Calculated properties

zinc-blende Ge0.5Si0.5, tungsten interstitial (W_i), ordered cell, neutral defect density 1e20 cm⁻³ by r2SCAN + T-matrix and Boltzmann transport (remark: this method missed its lab check; the real, disordered material conducts heat much less well) => reduction of the lattice thermal conductivity at 300 K 74 %, added thermal resistivity at 300 K 23 m K/kW
indium gallium zinc oxide [#160], boron dopant on a gallium site (B_Ga), 1 × 10²⁰ neutral defects per cm³, ordered configuration, averaged over crystal directions by HSE06 (partly with r2SCAN force constants) + T-matrix and Boltzmann transport (remark: the same calculation in r2SCAN missed its lab check; the real, disordered material conducts heat much less well; probably a little high, from the phonon mesh) => reduction of the lattice thermal conductivity at 300 K 17 %, added thermal resistivity at 300 K 8.1 m K/kW
cassiterite (tin dioxide), fluorine dopant on an oxygen site (F_O), direction-averaged, q = +1, n_def = 1e20 cm⁻³, carrier-phonon scattering not included by r2SCAN + T-matrix and Boltzmann transport (remark: this method missed its lab check on dopants that give free carriers; the defect's scattering is probably a little low) => reduction of the lattice thermal conductivity at 300 K 8.7 %, added thermal resistivity at 300 K 2.0 m K/kW
wurtzite AlN [P63mc], interstitial Mg, charge +2, no free-carrier scattering, 1e20 defects/cm³, averaged over directions by r2SCAN + T-matrix and Boltzmann transport (remark: this method missed its lab check on dopants that give free carriers; the defect's scattering is probably a little low) => reduction of the lattice thermal conductivity at 300 K 46 %, added thermal resistivity at 300 K 2.5 m K/kW
rock-salt magnesium oxide, erbium dopant on a magnesium site (Er_Mg), [defect] = 1×10²⁰ cm⁻³, q = +1, ignoring scattering from mobile carriers by r2SCAN + T-matrix and Boltzmann transport (remark: this method missed its lab check on dopants that give free carriers; the defect's scattering is probably a little low) => reduction of the lattice thermal conductivity at 300 K 32 %, added thermal resistivity at 300 K 8.6 m K/kW
zinc-blende BP [F-43m], vacancy on P's site, charge +1, no free-carrier scattering, 1e20 defects/cm³ by r2SCAN + T-matrix and Boltzmann transport (remark: this method missed its lab check on dopants that give free carriers; a lower structure may have been missed; this charge state may not be the stable one) => reduction of the lattice thermal conductivity at 300 K 69 %, added thermal resistivity at 300 K 4.7 m K/kW
cubic gallium arsenide, magnesium dopant on a gallium site (Mg_Ga), [defect] = 1×10²⁰ cm⁻³, q = -1, ignoring scattering from mobile carriers by HSE06 (partly with r2SCAN force constants) + T-matrix and Boltzmann transport (remark: the same calculation in r2SCAN missed its lab check on dopants that give free carriers; the defect's scattering is probably a little low) => reduction of the lattice thermal conductivity at 300 K 27 %, added thermal resistivity at 300 K 8.1 m K/kW
silicon-I, substitutional silver dopant (Ag_Si), [defect] = 1×10²⁰ cm⁻³, q = +1, ignoring scattering from mobile carriers by r2SCAN + T-matrix and Boltzmann transport (remark: this method missed its lab check on dopants that give free carriers; may not be converged in the phonon mesh; rough, as its electronic state depends on the k-points; sensitive to a small gap between the defect's levels) => reduction of the lattice thermal conductivity at 300 K 75 %, added thermal resistivity at 300 K 19 m K/kW
3C-silicon carbide, strontium dopant on a silicon site (Sr_Si), defect density 1e20 cm-3, +2 charge state, 2 unpaired spins, electron-phonon scattering not included by r2SCAN + T-matrix and Boltzmann transport (remark: this method missed its lab check on dopants that give free carriers; the defect's scattering is probably a little low; leaves out scattering by the defect's spin or reorientation; may not be converged in the phonon mesh) => reduction of the lattice thermal conductivity at 300 K 65 %, added thermal resistivity at 300 K 3.6 m K/kW
m-hafnium oxide, iron dopant on a hafnium site (Fe_Hf), q = -1, S = 5/2, n_def = 1×10²⁰ cm⁻³, without phonon–carrier scattering, orientational average by PBEsol (partly with r2SCAN force constants) + T-matrix and Boltzmann transport (remark: the same calculation in r2SCAN missed its lab check on dopants that give free carriers; the defect's scattering is probably a little low; leaves out scattering by the defect's spin or reorientation; the host's anharmonic force constants fit less well than usual) => reduction of the lattice thermal conductivity at 300 K 11 %, added thermal resistivity at 300 K 9.6 m K/kW
diamond (carbon), Er on a lattice site, -1 charge state, 1 × 10²⁰ defects per cm³, excluding phonon scattering by free carriers by r2SCAN + T-matrix and Boltzmann transport (remark: this method missed its lab check on dopants that give free carriers) => reduction of the lattice thermal conductivity at 300 K 85 %, added thermal resistivity at 300 K 2.4 m K/kW
zinc-blende GaP [F-43m], interstitial F, charge -1, no free-carrier scattering, 1e20 defects/cm³ by PBEsol (partly with r2SCAN force constants) + T-matrix and Boltzmann transport (remark: the same calculation in r2SCAN missed its lab check on dopants that give free carriers; the defect's scattering is probably a little low) => reduction of the lattice thermal conductivity at 300 K 51 %, added thermal resistivity at 300 K 11 m K/kW
gallium antimonide-I, germanium dopant on a gallium site (Ge_Ga), [defect] = 1×10²⁰ cm⁻³, q = +1, ignoring scattering from mobile carriers by PBEsol (partly with r2SCAN force constants) + T-matrix and Boltzmann transport (remark: the same calculation in r2SCAN missed its lab check on dopants that give free carriers; the defect's scattering is probably a little low; the change in the bonds probably reaches beyond the atoms calculated; the host's gap nearly or wholly closes in this functional) => reduction of the lattice thermal conductivity at 300 K 6.2 %, added thermal resistivity at 300 K 2.2 m K/kW
β-Si3N4 [P63/m], interstitial Zn, charge +2, no free-carrier scattering, 1e20 defects/cm³, averaged over directions by HSE06 (partly with r2SCAN force constants) + T-matrix and Boltzmann transport (remark: the same calculation in r2SCAN missed its lab check on dopants that give free carriers; the defect's scattering is probably a little low; this method makes the pure crystal's conductivity far too high; a defect's relative effect may be much too large; rough, as an atom is too loosely held to be harmonic) => reduction of the lattice thermal conductivity at 300 K 37 %
alpha-Al2O3 [R-3c], Sb on Al's site, neutral, 1e20 defects/cm³, averaged over directions by r2SCAN + T-matrix and Boltzmann transport (remark: this method missed its lab check; may not be converged in the phonon mesh) => reduction of the lattice thermal conductivity at 300 K 32 %, added thermal resistivity at 300 K 12 m K/kW
diamond-cubic Ge [Fd-3m], Zr on Ge's site, neutral, Zr relaxed off the site, 1e20 defects/cm³ by HSE06 (partly with r2SCAN force constants) + T-matrix and Boltzmann transport (remark: the same calculation in r2SCAN missed its lab check; from a small supercell, whose images affect the defect strongly) => reduction of the lattice thermal conductivity at 300 K 54 %, added thermal resistivity at 300 K 17 m K/kW
wurtzite gallium nitride, hydrogen interstitial (H_i), direction-averaged, q = -1, n_def = 1e20 cm⁻³, carrier-phonon scattering not included by r2SCAN + T-matrix and Boltzmann transport (remark: this method missed its lab check on dopants that give free carriers; the defect's scattering is probably a little low) => reduction of the lattice thermal conductivity at 300 K 34 %, added thermal resistivity at 300 K 2.2 m K/kW
wurtzite zinc oxide [#186], Zn vacancy, direction-averaged, q = -2, n_def = 1e20 cm⁻³, carrier-phonon scattering not included by PBEsol (partly with r2SCAN force constants) + T-matrix and Boltzmann transport (remark: the same calculation in r2SCAN missed its lab check on dopants that give free carriers; the defect's scattering is probably a little low; a lower structure may have been missed; this charge state may not be the stable one; rough, as an atom is too loosely held to be harmonic) => reduction of the lattice thermal conductivity at 300 K 54 %, added thermal resistivity at 300 K 25 m K/kW
zinc-blende InP [F-43m], H on P's site, charge +2, H relaxed off the site, no free-carrier scattering, 1e20 defects/cm³ by PBEsol (partly with r2SCAN force constants) + T-matrix and Boltzmann transport (remark: the same calculation in r2SCAN missed its lab check on dopants that give free carriers; the defect's scattering is probably a little low) => reduction of the lattice thermal conductivity at 300 K 75 %, added thermal resistivity at 300 K 59 m K/kW
c-boron nitride, carbon dopant on a boron site (C_B), [defect] = 1×10²⁰ cm⁻³, q = +1, ignoring scattering from mobile carriers by HSE06 (partly with r2SCAN force constants) + T-matrix and Boltzmann transport (remark: the same calculation in r2SCAN missed its lab check on dopants that give free carriers; the defect's scattering is probably a little low) => reduction of the lattice thermal conductivity at 300 K 6.0 %, added thermal resistivity at 300 K 0.070 m K/kW
rutile germanium dioxide [#136], carbon dopant on an oxygen site (C_O), uncharged defects at 1E20/cm3, mean over crystal directions by PBEsol (partly with r2SCAN force constants) + T-matrix and Boltzmann transport (remark: the same calculation in r2SCAN missed its lab check; the change in the bonds probably reaches beyond the atoms calculated) => reduction of the lattice thermal conductivity at 300 K 15 %, added thermal resistivity at 300 K 3.9 m K/kW
bixbyite In2O3 [Ia-3], Al on In's site, S6-symmetric In site, charge +2, no free-carrier scattering, 1e20 defects/cm³ by HSE06 (partly with r2SCAN force constants) + T-matrix and Boltzmann transport (remark: the same calculation in r2SCAN missed its lab check on dopants that give free carriers; the defect's scattering is probably a little low; rough, as an atom is too loosely held to be harmonic) => reduction of the lattice thermal conductivity at 300 K 42 %, added thermal resistivity at 300 K 57 m K/kW
α-gallium oxide, phosphorus dopant on an oxygen site (P_O), direction-averaged, q = -1, n_def = 1e20 cm⁻³, carrier-phonon scattering not included by PBEsol (partly with r2SCAN force constants) + T-matrix and Boltzmann transport (remark: the same calculation in r2SCAN missed its lab check on dopants that give free carriers; the defect's scattering is probably a little low) => reduction of the lattice thermal conductivity at 300 K 21 %, added thermal resistivity at 300 K 17 m K/kW
B3 aluminum arsenide, lanthanum dopant on an aluminum site (La_Al), neutral, defect concentration 1 × 10²⁰ cm⁻³ by r2SCAN + T-matrix and Boltzmann transport (remark: this method missed its lab check) => reduction of the lattice thermal conductivity at 300 K 74 %, added thermal resistivity at 300 K 29 m K/kW